DFT results

Q: What does PBEsol+DMFT give for NiIn₂Te₄ (C2)?
A: The largest local d moment surviving at long times in the paramagnet is 0.410 Bohr magnetons, the largest instantaneous d-shell magnetic moment is 1.035 Bohr magnetons and the quasiparticle mass enhancement 1/Z is 1.528.

Task: estimate the PBEsol+DMFT result for Br at the vanadium position (site 2 of 3) in Ba₂V₃O₉ (P2₁) (on 1 of 6 sublattice sites).
Answer: largest local d moment surviving at long times in the paramagnet 0.994 Bohr magnetons and largest instantaneous d-shell magnetic moment 1.598 Bohr magnetons

Task: estimate the PBEsol+DMFT result for FeCo₂NiPd (P1̄).
Answer: largest local d moment surviving at long times in the paramagnet 2.162 Bohr magnetons and largest instantaneous d-shell magnetic moment 2.556 Bohr magnetons

Q: What does PBEsol+DMFT give for the (0001) surface of BaMn₃As₃ (P6₃/m) (4.1 Å thick film)?
A: The largest local d moment surviving at long times in the paramagnet is 0.660 Bohr magnetons and the largest instantaneous d-shell magnetic moment is 2.141 Bohr magnetons.

Q: What does PBEsol+DMFT give for the (100) surface of LaNi2GeN (Cmcm) (3.7 Å film)?
A: The largest local d moment surviving at long times in the paramagnet is 0.116 Bohr magnetons, the largest instantaneous d-shell magnetic moment is 1.065 Bohr magnetons and the quasiparticle mass enhancement 1/Z is 1.363.

Task: estimate the PBEsol+DMFT result for the (001) surface of Mn₃P (Cmcm) (6.9 Å thick film) (remark: not the ground state).
Answer: largest local d moment surviving at long times in the paramagnet 3.872 Bohr magnetons and largest instantaneous d-shell magnetic moment 3.957 Bohr magnetons

Q: What does PBEsol+DMFT give for Na at the Zr position in Zr₂VFe₃ (R3̄m) (on 1 of 8 sublattice sites)?
A: The largest local d moment surviving at long times in the paramagnet is 0.878 Bohr magnetons and the largest instantaneous d-shell magnetic moment is 2.016 Bohr magnetons.

Task: estimate the PBEsol+DMFT result for a neutral Te vacancy (site 4 of 4) in MoVTe4 (P-3m1) (36-atom cell).
Answer: largest local d moment surviving at long times in the paramagnet 0.762 Bohr magnetons and largest instantaneous d-shell magnetic moment 1.988 Bohr magnetons

Task: estimate the PBEsol+DMFT result for Ge at the Si position in Sc₃MnAl₃Si₂ (P31m) (on 1 of 6 sublattice sites) (remark: not the ground state).
Answer: largest local d moment surviving at long times in the paramagnet 1.951 Bohr magnetons and largest instantaneous d-shell magnetic moment 2.574 Bohr magnetons

Q: What does PBEsol+DMFT give for the (111) surface of CoPt₃ (Pm3̄m) (11.1 Å thick film)?
A: The largest local d moment surviving at long times in the paramagnet is 1.858 Bohr magnetons and the largest instantaneous d-shell magnetic moment is 2.020 Bohr magnetons.

Q: What does PBEsol+DMFT give for NbFeCo₄ (F4̄3m)?
A: The largest local d moment surviving at long times in the paramagnet is 2.483 Bohr magnetons and the largest instantaneous d-shell magnetic moment is 2.723 Bohr magnetons.

Task: estimate the PBEsol+DMFT result for a freestanding sheet of TiTe₂ (R3̄m) (1L).
Answer: largest local d moment surviving at long times in the paramagnet 0.125 Bohr magnetons, largest instantaneous d-shell magnetic moment 1.531 Bohr magnetons and quasiparticle mass enhancement 1/Z 1.163